DFT results

1. Ca$_{3}$CoIn$_{3}$Sn$_{2}$ (P-62m), Cd$_\text{Sn}$ center, 1 in 6: r2SCAN meta-GGA ΔE$_{sub}$ 0.44 eV
2. Zn3SeTe2 (Cc), (010) surface, 6.3 Å film: DFT (PBEsol) electron affinity 3.75 eV